Simulation summary

| compound | space group | theory | result | measured |
|---|---|---|---|---|
| Cs$_{2}$TeBrClF$_{4}$ | P2$_{1}$/c | HSE06 | theoretical direct band gap 4.60 eV; theoretical electronic band gap E$_{g}$ with SOC included 4.45 eV | - |
| γ-trisilicon tetranitride | Fd$\bar{3}$m | r2SCAN+rVV10 | theoretical direct band gap 4.02 eV | band gap 4.8 eV (c (cubic)) |
| Ba4SrH4(CN2)3 | R-3m | HSE06 | theoretical direct band gap 4.26 eV; theoretical electronic band gap E$_{g}$ with SOC included 3.97 eV | - |
| wurtzite-derived cadmium germanium nitride | - | r²SCAN | theoretical direct band gap 1.42 eV | - |
| Al$_{2}$V$_{4}$O$_{9}$ | P$\bar{3}$c1 | HSE06 | theoretical direct band gap 2.38 eV; volumetric mass density 4.66 g/cm³; E$_{compound}$ − E$_{competing}$ phases 30 meV/atom | - |
| Pb$_{3}$Ti$_{2}$SnO$_{12}$ | P$\bar{1}$ | HSE06 | theoretical direct band gap 2.54 eV; theoretical electronic band gap E$_{g}$ with SOC included 2.57 eV | - |
| KInTe2 | R-3m | HSE06 | theoretical direct band gap 1.32 eV; theoretical electronic band gap E$_{g}$ with SOC included 0.79 eV | - |
| La$_{9}$Ta$_{2}$PoO$_{21}$ | P1 | r2SCANh | theoretical direct band gap 3.36 eV; volumetric mass density 7.05 g/cm³; E$_{compound}$ − E$_{competing}$ phases 25 meV/atom | - |
| CuBeGePN$_{4}$ | I$\bar{4}$ | r²SCAN | theoretical direct band gap 2.78 eV | - |
| Lu7HfW11SbO48 | P1 | HSE06 | theoretical direct band gap 5.65 eV; theoretical electronic band gap E$_{g}$ with SOC included 5.58 eV | - |
| La$_{3}$Bi$_{5}$O$_{8}$I$_{4}$Cl$_{4}$ | P4mm | HSE06 | theoretical direct band gap 2.65 eV | - |
| Cd$_{6}$(SH)S$_{5}$Cl | P2$_{1}$/m | HSE06+D3 | theoretical direct band gap 2.47 eV; theoretical electronic band gap E$_{g}$ with SOC included 2.46 eV; volumetric mass density 4.53 g/cm³; E$_{compound}$ − E$_{competing}$ phases 20 meV/atom | - |
| dicesium oxalate (Cs$_{2}$C$_{2}$O$_{4}$) | P2$_{1}$/c | HSE06 | theoretical direct band gap 5.93 eV | - |
| strontium metatantalate (SrTa$_{2}$O$_{6}$) | P$\bar{3}$1m | HSE06 | theoretical direct band gap 6.10 eV; theoretical electronic band gap E$_{g}$ with SOC included 6.06 eV; volumetric mass density 6.95 g/cm³; E$_{compound}$ − E$_{competing}$ phases 16 meV/atom | SrTa2O6 (orthorhombic, Pnma): band gap 4.4 eV; SrTa2O6 (phase not stated): band gap 4.4 eV (powder) |
| boron monoselenide (BSe) | R3m | HSE06 | theoretical direct band gap 3.96 eV | - |
| orthorhombic perovskite calcium hafnium sulfide | - | HSE06 | theoretical direct band gap 2.33 eV; theoretical electronic band gap E$_{g}$ with SOC included 2.27 eV | - |